Simulation summary

We ran hybrid DFT (HSE06) on perovskite HoVO3 and found that its density is 7.91 g/cm³ and its energy above competing phases is -29 meV/atom.

When BaFe2Al9 (P6/mmm, #191) is calculated with DFT (r2SCAN), the density is 3.76 g/cm³, the energy above competing phases is -11 meV/atom, the cohesive energy is 3.91 eV/atom and the states at Fermi level is 0.46 per eV per atom. In experiments on it, the density is 3.64 g/cm³ (single crystal, measured density).

We ran r2SCANh on orthorhombic NdFeO3 and found that its density is 6.97 g/cm³ and its energy above competing phases is -31 meV/atom. When it is measured, the density is 7.01 g/cm³ (orthorhombic).

When Pt2TiSi (Cmcm, #63) is calculated with DFT (r2SCAN), the density is 12.89 g/cm³, the energy above competing phases is 52 meV/atom, the cohesive energy is 6.12 eV/atom and the states at Fermi level is 0.51 per eV per atom.

We ran r2SCAN+rVV10 on InAsSe (Pnma, #62) and found that its density is 5.56 g/cm³, its energy above competing phases is 41 meV/atom and its cohesive energy is 3.22 eV/atom.

We ran rev-vdW-DF2 on TlBiO3 (Pnma, #62) and found that its density is 10.19 g/cm³ and its energy above competing phases is 36 meV/atom.

We ran DFT (r2SCAN) on CdZn4S5 (P3m1, #156) and found that its density is 4.29 g/cm³, its energy above competing phases is 23 meV/atom and its cohesive energy is 3.08 eV/atom.

We ran DFT (r2SCAN) on CaIrZn3 (P4/nmm, #129) and found that its density is 7.40 g/cm³, its energy above competing phases is 40 meV/atom, its cohesive energy is 3.08 eV/atom and its states at Fermi level is 0.42 per eV per atom.

We ran r2SCAN+rVV10 on Ca3Ga2P4 (C2/c, #15) and found that its density is 3.21 g/cm³, its energy above competing phases is -2 meV/atom and its cohesive energy is 4.04 eV/atom. In experiments on it, the density is 3.174 g/cm³ (monoclinic, single crystal, 200 K, X-ray density).

When ZrFeAl (Cmcm, #63) is calculated with DFT (r2SCAN), the density is 5.94 g/cm³, the energy above competing phases is 13 meV/atom, the cohesive energy is 5.05 eV/atom and the states at Fermi level is 0.58 per eV per atom.

We ran r2SCAN+D4 on 2H-MoTe2 and found that its density is 7.51 g/cm³ and its energy above competing phases is -79 meV/atom. As measured, MoTe2 (P63/mmc) has a density of 7.7 g/cm³ (hexagonal, 298 K).

We ran DFT (r2SCAN) on YMn8Fe4 (Cm) and found that its density is 6.72 g/cm³, its energy above competing phases is 66 meV/atom, its cohesive energy is 3.71 eV/atom and its states at Fermi level is 0.72 per eV per atom.